DFT results

| crystal | space group | system | method | result |
|---|---|---|---|---|
| gray As | - | (0001) in-plane biaxial strain of +1.2% | PBEsol+D3(BJ) | lowest zone-center optical phonon frequency (negative if imaginary) 141.7 cm⁻¹ |
| C<sub>7</sub>H<sub>6</sub>IN<sub>3</sub>O<sub>4</sub>S<sub>2</sub> | P1 | - | DSH | computed lowest direct bandgap 5.794 eV |
| CsIn4I5 | R-3m | - | GGA-PBEsol | θ<sub>D</sub>^el 110.3 K |
| Ba2LuWO6 | P4/mmm | -1% uniaxial strain along [100] | r²SCAN | volume per atom 14.6 A^3/atom |
| TiPt<sub>2</sub>Al | P4/mmm | - | LDA | average DOS within approximately ±0.2 eV of the Fermi level 0.735 states/eV per atom; average Fermi velocity 3.499 10⁵ m/s |
| La4Te3 | R-3m | - | GGA-PBEsol | average DOS within approximately ±0.2 eV of the Fermi level 1.012 states/eV per atom |
| Ir<sub>3</sub>AlCu<sub>2</sub> | P4mm | - | r²SCAN | crystallographic density D<sub>x</sub> 15.26 g/cm³; average nearest-neighbor distance 2.571 Å; a 2.761 Å; length of lattice vector c 10.43 Å; average of the 12 shortest interatomic distances from the Al site 2.674 Å |
| SbAl<sub>4</sub>PAs<sub>4</sub> | Imm2 | under 2 GPa | HSE | average DOS within approximately ±0.2 eV of the Fermi level 0.135 states/eV per atom |
| HfMoSn<sub>2</sub>Se<sub>8</sub> | C2/m | under biaxial strain of -2.25% in the (010) plane, other dimensions fixed | r2SCAN+rVV10 | average nearest-neighbor distance 2.616 Å; smallest first-neighbour distance of molybdenum 2.585 Å; distance from molybdenum to the furthest atom in its first coordination sphere 2.592 Å |
| BaCuSi<sub>2</sub> | Cmcm | - | GAM | volume per atom 20.7 A^3/atom |
| Ba2Mg4CoPt | Pm | - | PBEsol+DMFT | largest local d moment surviving at long times in the paramagnet 0.731 μ_B; maximum equal-time d-shell moment 1.384 μ_B; ratio of the quasiparticle effective mass to the band mass 1.542 |
| Fe2Se3 | R-3 | - | PBEsol+SOC | average DOS within approximately ±0.2 eV of the Fermi level 1.113 states/eV per atom; highest spin magnetic moment among all atomic sites 1.473 μ_B; maximum absolute m<sub>orb</sub> over all atomic sites 0.091 μ_B |